formula  symmetry  system  functional  remark  result
HfZr2B6  P-31m  neutral missing B atom, calculated in a cell of 27 atoms  SG4  -  density of states within about 0.4 eV of the Fermi level 0.199 states/eV per atom
Ni2Cu  C2/c  (110) surface, 10.7 Å film  HSE06  doubtful: it includes the strain energy of another functional's geometry  surface energy 1.48 J/m2
Sn2WMo2S10  P1  neutral missing S atom (site 3 of 6), calculated in a cell of 30 atoms  HSE06  -  computed widest gap near the Fermi level 0.370 eV; computed gap between filled and empty levels 0.370 eV
Zr5Sb3  P6_3/mcm  neutral missing Zr atom (8-fold site), 32-atom host supercell, Zr-rich regime  r2SCAN-L  doubtful: it includes the strain energy of another functional's geometry  formation energy 0.85 eV
LiMg2Ni3H9  P-3m1  -  r²SCAN  -  density of states within about 0.4 eV of the Fermi level 0.130 states/eV per atom; energy of mixing from LiNiH3 and MgNiH3 in the Pm-3m structure -23.33 meV/atom
GaB4As5  Imm2  -  PBEsol  -  lowest optical phonon at the zone centre (negative if imaginary) 74.57 cm⁻¹
Pt2Sn3  P63/mmc  Fe substituting for Pt, 25% Fe  PBEsol+DMFT  -  largest lasting moment of a d shell in the paramagnet 1.317 μB; largest instantaneous moment of a d shell 2.059 μB
RbNbCl6  R-3m  -  PBEsol  -  mean electronic relative permittivity 3.554; long-wavelength refractive index (mean over directions) 1.885
La2HfRh4Ge3  P-4m2  neutral Hf interstitial, calculated in a cell of 30 atoms  optB88-vdW  -  density of states within about 0.4 eV of the Fermi level 0.582 states/eV per atom
Bi2Pd  Fm-3m  -  vdW-DF3-opt1  -  density of states within about 0.4 eV of the Fermi level 0.396 states/eV per atom
ScIrGa  Pnma  (001) facet, 3.7 Å thick film  r²SCAN  -  surface energy 1.62 J/m2
Sr2IrGa2  C2/m  (010) facet, 8.7 Å thick film  HSE06  -  work function 3.00 eV
MgZr2Pt  P4mm  neutral missing Zr atom (13-fold site), calculated in a cell of 32 atoms  r²SCAN  -  density of states within about 0.4 eV of the Fermi level 0.601 states/eV per atom
Ni2AuIn2  P4/mbm  (100) facet, 13.7 Å thick film  AM05  -  work function 3.94 eV
Ba2SrNb2O8  R-3m  -  LDA  doubtful: it includes the strain energy of another functional's geometry  energy of mixing from Ba3Nb2O8 and Sr3Nb2O8 in the R-3m structure 20.84 meV/atom
SnGeS2Se2  P2_1/m  2D form, 4 layers thick  EV93  -  electron affinity 4.79 eV